DFT results

Calculations on a pair made of a niobium-on-hafnium substitution and a strontium-on-hafnium substitution in baddeleyite-type hafnium(IV) oxide (charge -2, spin 1/2, about C1 symmetry, nucleus: Nb with 7 O at 1.93 to 2.32 Å, part of the defect and with the most spin) with r2SCAN on HSE06 geometries (remark: not checked against measurements) yield a quadrupole coupling eQVzz/h of ⁹³Nb of -99.5 MHz.